Calculated properties

## CoCl2·6H2O (space group C2/m, no. 12)
r2SCAN+U+rVV10 results
calculated minimum vertical gap between the valence and conduction bands: 3.85 eV

## elpasolite Rb2KGaF6 (space group Fm-3m)
GW (G0W0@r2SCAN) results
calculated minimum vertical gap between the valence and conduction bands: 10.89 eV
VBM quasiparticle weight Z: 0.81
quasiparticle weight at the conduction band minimum: 0.90
calculated SOC-corrected band gap: 10.88 eV
calculated smallest same-k valence-to-conduction gap with SOC: 10.88 eV

## FrVTeO6 (space group Imma)
HSE06 results
calculated minimum vertical gap between the valence and conduction bands: 2.88 eV
calculated SOC-corrected band gap: 2.85 eV
calculated smallest same-k valence-to-conduction gap with SOC: 2.88 eV

## Ba2ZnP2 (space group Ibam, no. 72)
HSE06 results
calculated minimum vertical gap between the valence and conduction bands: 1.39 eV
calculated SOC-corrected band gap: 1.22 eV

## Cu2HfSe2S (space group C2/m, no. 12)
HSE06 results
calculated minimum vertical gap between the valence and conduction bands: 1.58 eV
calculated SOC-corrected band gap: 1.36 eV
calculated smallest same-k valence-to-conduction gap with SOC: 1.57 eV

## Cu3(PO4)2 (space group R3, no. 146)
r2SCAN+U results
calculated minimum vertical gap between the valence and conduction bands: 1.88 eV

## Fr2TiTe3O12 (space group R-3m, no. 166)
HSE06 results
calculated minimum vertical gap between the valence and conduction bands: 3.61 eV
calculated SOC-corrected band gap: 3.27 eV
calculated smallest same-k valence-to-conduction gap with SOC: 3.59 eV

## RbNaO (space group P4/nmm, no. 129)
GW (G0W0@r2SCAN) results
calculated minimum vertical gap between the valence and conduction bands: 4.68 eV
VBM quasiparticle weight Z: 0.74
quasiparticle weight at the conduction band minimum: 0.84
calculated SOC-corrected band gap: 4.55 eV
calculated smallest same-k valence-to-conduction gap with SOC: 4.67 eV

## Rb5AgO2(CO3) (space group Pmm2, no. 25)
HSE06 results
calculated minimum vertical gap between the valence and conduction bands: 2.49 eV
calculated SOC-corrected band gap: 2.46 eV

## LiYb(CO3)2 (space group C2/c)
HSE06 results
calculated minimum vertical gap between the valence and conduction bands: 3.69 eV

## Rb2MgNp2Se6 (space group C2/m, no. 12)
HSE06 results
calculated minimum vertical gap between the valence and conduction bands: 2.59 eV

## TaVSe3 (space group C2/m)
HSE06 results
calculated minimum vertical gap between the valence and conduction bands: 0.67 eV